Simulation summary

OH-terminated amorphous SiO2 (4.1 OH nm⁻²), O atom (in C3H7O2V; bonded to V) of the adsorbed product of the step O-H* + O-VO(OiPr)2* → (O)2VO(OiPr)* + iPrOH (earlier: VO(OiPr)3 binds at O-H and loses OiPr as iPrOH), 0.69 nm⁻² coverage / HSE06 ΔSCF on r2SCAN+rVV10 geometries (remark: its lab check passed, but had no case like this; one small patch, and a learned potential made the glass; the surface is metastable, as it has a lower form; the product may have lower forms) / BE(O 1s) relative to E_vac of the surface prior to adsorption (single-line experimental calibration): 537.42 eV / oxygen 1s core-electron binding energy shift (ΔCEBE) from the same level in the substrate: -0.74 eV
orthorhombic Hf0.5Zr0.5O2 between W(001) electrodes, O atom (bonded to 2 Hf at 2.11 to 2.26 Å and 2 Zr at 2.20 to 2.32 Å; 2.7 Å from the defect's centre; 3.8 Å into the orthorhombic Hf0.5Zr0.5O2 from the electrode's outer plane that the polarization points towards) at an O vacancy (4.1 Å into the orthorhombic Hf0.5Zr0.5O2 from the electrode's outer plane that the polarization points towards) in a stack / r2SCAN ΔSCF (remark: atoms' shifts narrowly missed their lab check; one small model of the interface; the oxide's binding energies are probably too high) / O 1s XPS peak position in binding energy (EF = 0, calibrated to one measured peak): 531.20 eV
hydroxylated anatase TiO2(001) surface (4.7 terminal OH/nm²), surface O atom (bonded to Ti, and to Ti of the adsorbate; 0.4 Å above the adsorbate-free surface's top heavy atom) beside the adsorbed product of the step O-H* + TiCl4 → O-TiCl3* + HCl, 0.78 nm⁻² coverage / PBEsol ΔSCF on r2SCAN+rVV10 geometries (remark: its lab check passed, but had no case like this; the real surface's full reconstruction is left out; the product may have lower forms) / BE(O 1s) relative to E_vac of the surface prior to adsorption (single-line experimental calibration): 535.73 eV / oxygen 1s core-electron binding energy shift (ΔCEBE) from the same level in the substrate: 0.04 eV
hydroxyl-covered β-Ga2O3(010) slab with 5.8 terminal and 5.8 bridging OH per nm² of surface, surface O atom (bonded to H and Ga, and to Ti of the adsorbate; 0.4 Å below the adsorbate-free surface's top heavy atom; one of 2 alike) beside the adsorbed product of the step O-H* + TiCl4 → O-TiCl3* + HCl, 0.73 nm⁻² coverage / r2SCAN ΔSCF on r2SCAN+rVV10 geometries (remark: its lab check passed, but had no case like this; the product may have lower forms) / BE(O 1s) relative to E_vac of the surface prior to adsorption (single-line experimental calibration): 537.35 eV / oxygen 1s core-electron binding energy shift (ΔCEBE) from the same level in the substrate: 1.61 eV / initial-state part of BE(O 1s) − BE(substrate O 1s): 0.96 eV / relaxation contribution to the O 1s chemical shift with respect to the substrate peak: 0.65 eV
clean wurtzite ZnO(10-10), surface O atom (bonded to 2 Zn, and to Si of the adsorbate; 0.2 Å above the adsorbate-free surface's top heavy atom) beside the adsorbed product of the step Si2Cl6 → SiCl3* + SiCl3* (SiCl3 = trichlorosilyl), 0.75 nm⁻² coverage / HSE06 ΔSCF on r2SCAN+rVV10 geometries (remark: its lab check passed, but had no case like this; the product may have lower forms) / BE(O 1s) relative to E_vac of the surface prior to adsorption (single-line experimental calibration): 536.76 eV / oxygen 1s core-electron binding energy shift (ΔCEBE) from the same level in the substrate: 1.39 eV
hydroxylated monoclinic ZrO2 (-111) facet with 4.5 μ-OH groups per nm², surface O atom (bonded to H and Zr, and to Hf of the adsorbate; 0.5 Å above the adsorbate-free surface's top heavy atom) beside intact adsorbed HfF4, 0.75 nm⁻² coverage / PBEsol ΔSCF on r2SCAN+rVV10 geometries (remark: its lab check passed, but had no case like this; a bond of the surface opens) / BE(O 1s) relative to E_vac of the surface prior to adsorption (single-line experimental calibration): 536.81 eV / oxygen 1s core-electron binding energy shift (ΔCEBE) from the same level in the substrate: 1.98 eV
monoclinic HfO2(010) sandwiched between Mo(110) electrodes with 5.6 additional O atoms/nm², O atom (bonded to 1 Mo at 1.93 Å and 1 Hf at 1.98 Å with an angle of 111°; 2.4 Å from the defect's centre; 2.0 Å into the monoclinic HfO2(010) from the electrode's outer plane) at interstitial H (4.1 Å into the monoclinic HfO2(010) from the electrode's outer plane) in a stack / LAK ΔSCF on r2SCAN geometries (remark: atoms' shifts narrowly missed their lab check; one small model of the interface; includes a wider rearrangement of the stack; atoms move off their sites; the oxide's binding energies are probably too high) / O 1s XPS peak position in binding energy (EF = 0, calibrated to one measured peak): 529.43 eV
fluorinated (111) surface of cubic bixbyite Y2O3 with 3.1 bridging F atoms per nm², O atom (in CHO2; bonded to C, and to 2 Y of the surface) of reacted HCOOH (split into CHO2 (on Y) and H (on O)), 0.52 nm⁻² coverage / HSE06 ΔSCF on r2SCAN+rVV10 geometries (remark: its lab check passed, but had no case like this; other products may be lower) / BE(O 1s) relative to E_vac of the surface prior to adsorption (single-line experimental calibration): 536.87 eV / oxygen 1s core-electron binding energy shift (ΔCEBE) from the same level in the substrate: 2.95 eV
hydrogen-terminated 4H-SiC(000-1) with a single C–H bond on every outermost C atom, O atom (in HO2; bonded to H and O) of reacted O2 (turned into HO2 (with H from the slab, on C)), 1.02 nm⁻² coverage / PBEsol ΔSCF on r2SCAN+rVV10 geometries (remark: other products may be lower; less sure, as electrons probably drifted into a level that the hole pulls down) / BE(O 1s) relative to E_vac of the surface prior to adsorption (single-line experimental calibration): 536.03 eV
p(2×1)-O/Mo(110) (0.5 ML, threefold hollow), O atom (in C3H7O; bonded to C, and to 3 Mo of the surface) of reacted Ti(OiPr)4 (split into C9H21O3Ti (on Mo and O) and C3H7O (on Mo)), 0.55 nm⁻² coverage / RPBE ΔSCF on r2SCAN+rVV10 geometries (remark: its lab check passed, but had no case like this; other products may be lower) / BE(O 1s) relative to the Fermi edge with single-line experimental calibration: 531.83 eV
hydroxylated α-Al2O3(0001) slab carrying 15.3 bridging OH groups per square nanometer of surface, surface O atom (bonded to 2 Al, and to Ta of the adsorbate; 0.1 Å above the adsorbate-free surface's top heavy atom; one of 2 alike) beside the adsorbed product of the step O-H* + O-TaCl4* → (O)2TaCl3* + HCl (earlier: TaCl5 binds at O-H and loses Cl as HCl), 0.73 nm⁻² coverage / r2SCAN ΔSCF on r2SCAN+rVV10 geometries (remark: its lab check passed, but had no case like this; the product may have lower forms) / BE(O 1s) relative to E_vac of the surface prior to adsorption (single-line experimental calibration): 534.52 eV / oxygen 1s core-electron binding energy shift (ΔCEBE) from the same level in the substrate: 0.28 eV / initial-state part of BE(O 1s) − BE(substrate O 1s): 0.81 eV / relaxation contribution to the O 1s chemical shift with respect to the substrate peak: -0.53 eV
uncovered (110) face of copper, O atom (in ClMoO2; bonded to Mo, and to Cu of the surface) of the adsorbed product of the step MoO2Cl2 → MoO2Cl* + Cl*, 0.93 nm⁻² coverage / RPBE ΔSCF on r2SCAN+rVV10 geometries (remark: its lab check passed, but had no case like this; not fully relaxed in its magnetic state; the product may have lower forms) / BE(O 1s) relative to the Fermi edge with single-line experimental calibration: 530.25 eV
TiN(001)/a-Ta2O5/TiN(001) (+5.2 O/nm²), O atom (bonded to 2 Ta at 1.87 to 1.92 Å with an angle of 157°; 3.4 Å from the defect's centre; 5.2 Å into the amorphous Ta2O5 from the electrode's outer plane) at N on O's site (2.0 Å into the amorphous Ta2O5 from the electrode's outer plane) in a stack / r2SCAN ΔSCF (remark: atoms' shifts narrowly missed their lab check; one small model of the interface; the oxide's binding energies are probably too high) / O 1s XPS peak position in binding energy (EF = 0, calibrated to one measured peak): 530.24 eV
OH-terminated m-HfO2(-111) (terminal OH: 2.3 nm⁻², bridging OH: 2.3 nm⁻²), O atom (bonded to H and C, and to Hf of the surface; donating an H bond to O) of intact adsorbed tBuOH, 0.76 nm⁻² coverage / r2SCAN ΔSCF on r2SCAN+rVV10 geometries (remark: its lab check passed, but had no case like this) / BE(O 1s) relative to E_vac of the surface prior to adsorption (single-line experimental calibration): 537.47 eV / oxygen 1s core-electron binding energy shift (ΔCEBE) from the same level in the substrate: 2.27 eV / initial-state part of BE(O 1s) − BE(substrate O 1s): 1.04 eV / relaxation contribution to the O 1s chemical shift with respect to the substrate peak: 1.23 eV
hydroxylated rutile SnO2(110), with 4.7 terminal OH and 4.7 bridging OH per nm², surface O atom (bonded to 2 Sn, and to In of the adsorbate; 0.7 Å below the adsorbate-free surface's top heavy atom; one of 2 alike) beside the adsorbed product of the step O-H* + O-InMe2* → (O)2InMe* + CH4 (earlier: InMe3 binds at O-H and loses Me as CH4), coverage 0.78 per nm² / r2SCAN ΔSCF on r2SCAN+rVV10 geometries (remark: its lab check passed, but had no case like this; the product may have lower forms) / BE(O 1s) relative to E_vac of the surface prior to adsorption (single-line experimental calibration): 535.43 eV / oxygen 1s core-electron binding energy shift (ΔCEBE) from the same level in the substrate: -0.57 eV / initial-state part of BE(O 1s) − BE(substrate O 1s): -0.57 eV / relaxation contribution to the O 1s chemical shift with respect to the substrate peak: 0.00 eV
bare cubic TaN(100), distorted, O atom (bonded to C and Ti, and to Ta of the surface; one of 4 alike) of intact adsorbed Ti(OiPr)4, coverage 0.65 per nm² / r2SCAN ΔSCF on r2SCAN+rVV10 geometries (remark: its lab check passed, but had no case like this; the thin slab distorts; the surface is metastable, as it has a lower form; the slab is probably too thin, so it may be 0.4 eV off; the hole is probably overscreened in this small cell) / BE(O 1s) relative to the Fermi edge with single-line experimental calibration: 532.16 eV
bare Pt(111), O atom (bonded to C, and to Pt of the surface) of intact adsorbed HCOOH, coverage 0.94 per nm² / RPBE ΔSCF on r2SCAN+rVV10 geometries / BE(O 1s) relative to the Fermi edge with single-line experimental calibration: 531.87 eV
Si0.5Ge0.5(100), with OH on each dimer's Si and H on its Ge, on alternate sides of the row, surface O atom (bonded to Si and Ge; 1.3 Å below the adsorbate-free surface's top heavy atom) beside reacted F2 (split into 2 × F (on Si)), coverage 0.82 per nm² / HSE06 ΔSCF on r2SCAN+rVV10 geometries (remark: one random arrangement of the alloy; other products may be lower) / BE(O 1s) relative to E_vac of the surface prior to adsorption (single-line experimental calibration): 535.18 eV
uncovered (0001) face of cobalt, O atom (bonded to S, and to Co of the surface) of intact adsorbed MeSO3H, 1.19 nm⁻² coverage / RPBE ΔSCF on r2SCAN+rVV10 geometries (remark: its lab check passed, but had no case like this; at best metastable, as a reacted form is lower) / BE(O 1s) relative to the Fermi edge with single-line experimental calibration: 532.13 eV
bare hexagonal La2O3(0001), surface O atom (bonded to O and 3 La; 1.4 Å below the adsorbate-free surface's top heavy atom) beside reacted SF6 (split into F4S (on La) and 2 × F (on La)), coverage 0.83 per nm² / r2SCAN ΔSCF on r2SCAN+rVV10 geometries (remark: its lab check passed, but had no case like this; other products may be lower; a little less sure, as it converged slowly) / BE(O 1s) relative to E_vac of the surface prior to adsorption (single-line experimental calibration): 536.16 eV
sandwich of non-crystalline HfO2 between tungsten (110) slabs enriched in oxygen by 6.2 atoms per nm², added O atom (bonded to 3 W at 2.03 to 2.08 Å; 1.3 Å outside the electrode's outer plane) at interstitial O (1.3 Å outside the electrode's outer plane) in a stack / r2SCAN ΔSCF (remark: atoms' shifts narrowly missed their lab check; one small model of the interface; the stack has a lower, rebuilt form; includes a wider rearrangement of the stack; the oxide's binding energies are probably too high) / O 1s XPS peak position in binding energy (EF = 0, calibrated to one measured peak): 530.60 eV
uncovered (111) face of nickel, O atom (in C5MoO5; bonded to C, and to Ni of the surface; one of 2 alike) of reacted Mo(CO)6 (split into C5MoO5 (on Ni) and CO (on Ni)), 1.20 nm⁻² coverage / r2SCAN ΔSCF on r2SCAN+rVV10 geometries (remark: its lab check passed, but had no case like this; other products may be lower) / BE(O 1s) relative to the Fermi edge with single-line experimental calibration: 530.97 eV
OH-terminated amorphous Ta2O5 (4.7 OH nm⁻²), surface O atom (bonded to Ta, and to Al of the adsorbate; 1.2 Å below the adsorbate-free surface's top heavy atom) beside the adsorbed product of the step O-H* + O-AlMe2* → (O)2AlMe* + CH4 (earlier: AlMe3 monomer binds at O-H and loses Me as CH4), 0.79 nm⁻² coverage / r2SCAN ΔSCF on r2SCAN+rVV10 geometries (remark: its lab check passed, but had no case like this; one small patch, and a learned potential made the glass; the surface is metastable, as it has a lower form; the product may have lower forms) / BE(O 1s) relative to E_vac of the surface prior to adsorption (single-line experimental calibration): 534.66 eV / oxygen 1s core-electron binding energy shift (ΔCEBE) from the same level in the substrate: -0.58 eV / initial-state part of BE(O 1s) − BE(substrate O 1s): -0.96 eV / relaxation contribution to the O 1s chemical shift with respect to the substrate peak: 0.38 eV
bare Pd(111), O atom (bonded to 3 Pd of the surface) of adsorbed atomic O, coverage 0.95 per nm² / PBEsol ΔSCF on r2SCAN+rVV10 geometries / BE(O 1s) relative to the Fermi edge with single-line experimental calibration: 529.83 eV